Calculated properties

r²SCAN's bands fitted to HSE06's (with spin-orbit coupling) run on ordered CuInTe1.5S0.5 [C2, no. 5] finished: input bandgap (HSE06+SOC) = 0.85 eV
r²SCAN's bands fitted to HSE06's (with spin-orbit coupling) run on Ca3Al2P4 [C2/c] finished: input bandgap (HSE06+SOC) = 1.90 eV
r²SCAN's bands fitted to HSE06's (with spin-orbit coupling) run on CdBe4Te5 [I-4m2, no. 119] finished: input bandgap (HSE06+SOC) = 2.21 eV
r²SCAN's bands fitted to HSE06's (with spin-orbit coupling) run on Ag2MgGeS4 [I-4, no. 82] finished: input bandgap (HSE06+SOC) = 2.42 eV